Compound & Symmetry & System & Method & Remark & Result \\
\hline
SiC & F-43m & Cr on Si's site at the Si core of the 90° Shockley partial, Burgers vector 1/6⟨112⟩, line along ⟨110⟩, glide plane (111), core structure: glide set, with the double-period reconstruction, one defect per 12.3 Å of line & HSE06 on r2SCAN geometries & the same calculation in r2SCAN missed its lab check in Si & dislocation binding energy with the Fermi level at the middle of the band gap, positive if attractive, defect charge 0 in the bulk and +1 at the dislocation core 1.19 eV; binding energy to the dislocation in charge state +1 (positive = attractive) 2.18 eV; binding energy to the dislocation in charge state 0 (positive = attractive) 0.57 eV \\
clean (111) surface of iridium & - & band of the symmetric Mo-F stretch of F bonded to Ir and Mo (mixed with the skeletal bend at Mo bonded to five F and Ir; the higher in wavenumber of 2 such; one mode per cell) at the reacting site after the step MoF6 → MoF5* + F*, 1.0 nm² cell & PBEsol & such values missed their lab check in r2SCAN+rVV10; the product may have lower forms & harmonic frequency 351 cm-1 \\
amorphous Ga-Zn oxide (Ga:Zn = 1:5) & - & Zn atom (bonded to 4 O; to 3 O without the defect; 2.45 Å from the defect) at interstitial H (charge -1; as a hydroxyl; nearest metals Zn at 2.3 Å, Zn at 2.4 Å, Zn at 2.5 Å, Ga at 2.5 Å and Zn at 2.7 Å) & r2SCAN & such values missed their lab check; a learned potential made the glass; metals trap two of the electrons, and in HSE06 such forms are almost never as stable as charge +1; includes a lasting rearrangement of the glass & ⁶⁷Zn quadrupole coupling C_Q (eQV_zz/h) 40.1 MHz; electric field gradient asymmetry parameter 0.59 \\
amorphous oxide of Ga and Zn in the atomic ratio 5:1 & - & Ga atom (with a share of the trapped electrons; neighbours O at 1.85, 1.86 and 1.90 Å; nearest metal Ga at 2.39 Å; 3.2 Å from the defect) at interstitial H (charge -1; as a hydroxyl; nearest metals Ga at 2.5 Å, Ga at 2.5 Å, Ga at 2.5 Å, Zn at 2.6 Å and Ga at 3.2 Å) & r2SCAN & a learned potential made the glass; metals trap two of the electrons & sphere-projected s population difference for the same atom (defective minus defect-free) 0.08 \\
CH3CH2OH adsorbed on Mo(110) precovered with 1.1 PhMe per nm² & - & 1.75 nm² cell & RPBE//rev-vdW-DF2 & the same calculation in rev-vdW-DF2 missed its lab check on clean surfaces; the clean surface's cell may differ in width & adsorption energy relative to that on the clean surface (positive = destabilized) 0.05 eV \\
o-HfO$_{2}$ & Pca2$_{1}$ & substitutional C on the O site complexed with substitutional Ti on the Hf site (CO–TiHf), charge -1, spin 1/2, on the O site with 3 Hf at a mean 2.10 Å, about C1 symmetry, nucleus: O with 3 Hf at 2.04 to 2.14 Å, 2.73 Å from the atom with the most spin & DD-PBE0 on HSE06 geometries & this charge is never the stable one; the electron may be partly the host's own & ¹⁷O Fermi contact term -16.8 MHz; ¹⁷O dipolar hyperfine coupling T (A∥ = a$_{iso}$ + 2T) -6.10 MHz; e²qQ/h for ¹⁷O 1.72 MHz; spin density integrated over the atom's Voronoi cell 0.040 electrons \\
amorphous oxide of In and Zn in the atomic ratio 2:1 & - & O atom (bonded to 3 In; 3.95 Å from the defect) at an O vacancy holding one H (charge -1; as H on metal; the missing O was bonded to 4 In; nearest metals In at 2.0 Å, In at 2.2 Å, In at 2.3 Å, In at 2.6 Å and Zn at 3.5 Å) & HSE06 on r2SCAN geometries & such values missed their lab check; a learned potential made the glass; it may ionize in a larger cell; metals trap two of the electrons, and in HSE06 such forms are almost never as stable as charge +1 & ¹⁷O quadrupolar coupling constant C_Q 4.36 MHz \\
vacancy on an O site with 2 Al taking the place of 2 neighbouring Hf near the monoclinic HfO$_{2}$(001)/a-SiO$_{2}$ interface & - & 0.2 Å into the monoclinic HfO2 from interface 1 & HSE06 & one site in one model; involves a charge at which the stack's own anions bond to each other; its depth differs with its charge; this method missed its lab check & E$_{t}$ − E$_{V}$ (+2/+1, m-HfO$_{2}$) 0.80 eV \\
the aqueous cleavage of the Ga-O bond of GaF2(H2O)-OGa(OH)2(H2O) (a cluster model of Ga2O3) by HCl & - & 3 further explicit waters, etchant at 1 mol/L, its parts already together, a path on which the metal first binds the new group & ωB97M-V/C-PCM//B3LYP-D4 & this method missed its lab check; includes the metal's uptake of water; the metal may hold too few waters; forms with a further bridge, which can be much lower, were left out & G$_{rel}$ of the reactant complex (RC) at 25 °C, with the infinitely separated reactants set to zero -71.9 kJ/mol; relative Gibbs energy of TS1 (Ga-Cl formation, 25 °C, separated reactants taken as zero) -24.7 kJ/mol; intermediate free energy referenced to the free reactants (bond not yet broken, entering group other than water bonded to the metal, 25 °C) -78.6 kJ/mol; ΔG‡(TS2) with respect to the separated reactants for Ga–O bond scission at 25 °C -41.1 kJ/mol \\
clean (111) surface of rhodium & - & band of the antisymmetric C-H stretch of CH3 bonded to Al and Rh (2 modes per cell) at the reacting site after the step AlMe3 → AlMe2* + Me*, 1.0 nm² cell & rev-vdW-DF2 & the product may have lower forms & average bond length for the stretching mode 1.107 Å \\
gas-phase reaction Ru(dmpd)2 + Si(OH)(NH2)3 → Ru(OSi(NH2)3)(dmpd) + Hdmpd & - & second reactant: a molecular model of a silanol on nitride; surface modeled: silicon nitride; Hdmpd: 2,4-dimethyl-1,3-pentadiene, dmpd: 2,4-dimethylpentadienyl & ωB97X-D3(BJ) & the new group bends back onto the metal, which a surface may not allow & 298 K reaction entropy at 1 bar 47.9 J/(mol K); ZPE correction to ΔH$_{rxn}$ -3.1 kJ/mol \\
dissociation of adsorbed SiH$_{3}$CH$_{3}$ into SiH$_{2}$CH$_{3}$* and H* on Si-terminated CoSi$_{2}$(111) bearing 0.7 ⁱPr-DAD per nm² & - & 1.49 nm² cell, iPr-dad: 1,4-diisopropyl-1,4-diazabutadiene & RPBE//rev-vdW-DF2 & not checked against measurements & energy change of the surface reaction, each species adsorbed on its own -0.64 eV \\
adsorbate-free rutile-type SnO$_{2}$(110) & - & ordered monolayer of the thiol C11H24S (R-SH → RS* + H*, R = undecyl, H* on a surface anion) & optB88-vdW on rev-vdW-DF2 geometries & not checked against measurements; sensitive to the slab's thickness; a small difference, which magnifies errors & reaction energy per additional molecule as coverage goes from 2.33 to 3.11 nm⁻² (negative if favourable) -2.7 eV; reaction energy per additional molecule as coverage goes from 3.11 to 4.66 nm⁻² (negative if favourable) -1.3 eV \\
Ga$_{2}$O$_{3}$ & C2/m & cleavage along a (100) plane decorated with H interstitials, β-gallia-type structure, axes b < c < a, β = 104°, 11.29 H per nm² or 2 per primitive cell of the plane, neutral cell, cut between atomic planes 1.83 Å apart, with O outermost on both sides & r2SCAN & the guests' form in the crystal is probably only metastable; on a k-mesh that may miss the band edges & calculated band-gap energy at an unrelaxed cleavage opening of 2.2 Å 2.64 eV \\
reaction TiN(s) + Ti(CH3CH(CH3)O)4(g) → 2 TiO2(s) + 5 C(s) + 1/2 N2(g) + 7 CH4(g) & - & - & optB88-vdW//rev-vdW-DF2 & this method missed its lab check, putting depositions too far uphill & electronic energy of reaction -5.42 eV; reaction free energy ΔG(T = 200 °C, p$_{i}$ = 1 bar for each gas) -9.79 eV; reaction free energy ΔG(T = 300 °C, p$_{i}$ = 1 bar for each gas) -10.56 eV; reaction free energy ΔG(T = 400 °C, p$_{i}$ = 1 bar for each gas) -11.32 eV \\
a-SiO$_{2}$ (4.1 OH/nm²) & - & band of the antisymmetric Si-O stretch of O bonded to two Si (mixed with the Si-O stretch of OH bonded to Si; bend of OH bonded to Si; the lower in wavenumber of 2 such; 2 modes per cell) at the reacting site after the step O-H* + O-Si(nPr)Cl2* → (O)2Si(nPr)Cl* + HCl (earlier: Si(nPr)Cl3 binds at O-H and loses Cl as HCl), 1.5 nm² cell & PBEsol & such values missed their lab check in r2SCAN+rVV10; one small patch, and a learned potential made the glass; the product may have lower forms & intensity-weighted average harmonic wavenumber 929 cm-1 \\
InGaZnO4 & P2/m & Hf on In's site next to interstitial F, with its cations ordered, on the In site with 6 O neighbours at a mean 2.19 Å, net spin 1 μB at charge +1 and 0 μB at charge 0, in a metastable form at charge 0 & r2SCAN & from an extrapolated curve; such values missed their lab check & Franck–Condon energy E$_{FC}$ in final charge state +1, from the ground-state geometry of initial charge state 0 1.18 eV; Huang-Rhys parameter for charge state +1, from the relaxed geometry of charge state 0 40 \\
bare Cu(111) & - & C atom (in C5H4; bonded to 2 C, and to 2 Cu of the surface) of the adsorbed product of the step C5H5* → C5H4* + H* (earlier: Cp is adsorbed alone), coverage 1.14 per nm² & PBEsol ΔSCF on r2SCAN+rVV10 geometries & its lab check passed, but had no case like this; the product may have lower forms & C 1s BE (vs. E$_{F}$, one-point calibration to experiment) 283.34 eV \\
amorphous oxide of In and Ga in the atomic ratio 3:1 & - & O atom (bonded to 4 In; 3.51 Å from the defect) at interstitial H (charge +1; as a hydroxyl; nearest metals In at 2.5 Å, In at 2.7 Å, In at 2.9 Å, In at 3.0 Å and In at 3.1 Å) & LAK on r2SCAN geometries & such values missed their lab check; a learned potential made the glass & ¹⁷O quadrupolar coupling constant C_Q 1.82 MHz \\
gas-phase dissociative ionization e⁻ + Co(CO)2(NO)(PMe3) → Co(CO)(NO)(PMe3)⁺ + CO + 2 e⁻ & - & - & PBE0-D3(BJ)//ωB97X-D3(BJ) & not checked against measurements & thermochemical threshold at 0 K 8.00 eV \\
C replacing O near the interface of an amorphous SiO$_{2}$ layer on amorphous InGaZnO$_{4}$ & - & 2.5 Å into the amorphous InGaZnO4 from interface 2 & HSE06 & one site in one model; one charge is only metastable; includes a wider rearrangement of the stack; an unsure charge correction; its depth differs with its charge; this method missed its lab check & E$_{t}$ − E$_{v}$ (+4/+3), a-InGaZnO$_{4}$ 3.65 eV \\
ferroelectric o-phase (Pca21) Hf$_{0.5}$Zr$_{0.5}$O$_{2}$ (001) layer between two grounded Ti-terminated TiN (111) contacts & - & 8 cation planes thick, ordered alloy, rock-salt TiN strained to fit the film, abrupt single-domain model, polarization counted from cubic fluorite, with Ta in place of the metal of the electrode's first plane at its top interface, polarized away from the top interface, planes counted from the interface that the polarization points away from & r2SCAN+rVV10 & not checked against measurements; the film became distorted at an interface & average Bader charge of the cations in cation plane 7 2.54 e; average Bader charge of the cations in cation plane 8 1.95 e \\
(0001)-oriented wurtzite-type Zn$_{0.67}$Mg$_{0.33}$O between B-terminated ZrB$_{2}$(0001) electrodes at zero bias & - & 8 cation planes thick, ordered alloy with zigzag chains of the rarer cation, AlB2-type ZrB2 strained to fit the film, abrupt single-domain model & RPBE on r2SCAN+rVV10 geometries & not checked against measurements; carriers spilled into the film in r2SCAN+rVV10, so barriers and fields reflect a pinned band edge, not the interface & out-of-plane internal field E$_{int}$ in the film (positive if parallel to the polarization) 11.8 MV/cm \\
missing O atom near the interface of SiO$_{2}$ on a relaxed Si$_{0.25}$Ge$_{0.75}$(001) substrate & - & 1.4 Å into the amorphous SiO2 from interface 1, total charge 0, reaction: Si-Si + H2 → Si-H + H-Si & RPBE & one path at one site in one model; the products have a lower arrangement; not checked against measurements & final-state energy relative to the isolated neutral site and gas-phase H$_{2}$ 1.06 eV \\